crystal; space group; system; theory; remark; result
monoclinic HfO2; P21/c; Ta on Hf's site next to interstitial N, charge +1, spin 1/2, about C1 symmetry, nucleus: Ta with 7 O at 2.00 to 2.27 Å and 1 N at 2.10 Å, part of the defect, 2.1 Å from the atom with the most spin; DFT-HSE06; this charge is never the stable one; "spin density integrated over the atom's Voronoi cell -0.019 electrons; l = 0 projected spin population in the atom's PAW sphere -0.011 electrons; d-projected spin magnetization within the atom's PAW sphere -0.022 electrons"
4H-SiC; -; complex formed by a vanadium dopant on a Si site and a C vacancy, 4H polytype, charge +1, spin 1, on the hexagonal site of C and the hexagonal site of Si, about C3v symmetry, nucleus: Si with 4 C at 1.86 to 1.90 Å, 3.09 Å from the atom with the most spin, mean of 6 alike; DFT-HSE06; -; "spin density integrated over the atom's Voronoi cell 0.007 electrons; l = 0 projected spin population in the atom's PAW sphere 0.003 electrons; atomic p spin population ρ_p (PAW sphere) 0.003 electrons"